First-principles data

Compound	Symmetry	Case	Functional	Remark	Result
α-cristobalite SiO2(101) surface with 4.9 single silanol groups per nm²	-	C atom (in a molecule with no bond to the surface; bonded to 2 H, C and Si) of intact adsorbed Si(nPr)(OMe)3, θ = 0.61 nm⁻²	r2SCAN on r2SCAN+rVV10 geometries	-	Bader charge of C (ground state) -0.74 e; Bader charge of C (with the core hole, counting its charge) -1.41 e; adsorbate's gain of Bader electrons with the core hole (which overstates the charge transfer) 0.06
C	Fd-3m, cubic	substitutional silver atom (AgC), total magnetization (μB): 3 for q = 0, 2 for q = -1	r2SCAN	the spin is unsure; such values missed their lab check	relaxation energy (charge 0, from the geometry of charge -1) 0.14 eV; Huang Rhys factor (charge 0, from the geometry of charge -1) 3.7; effective phonon energy (charge 0, along the 0/-1 configuration coordinate) 37 meV; relaxation energy (charge -1, from the geometry of charge 0) 0.09 eV; Huang Rhys factor (charge -1, from the geometry of charge 0) 2.6; effective phonon energy (charge -1, along the 0/-1 configuration coordinate) 35 meV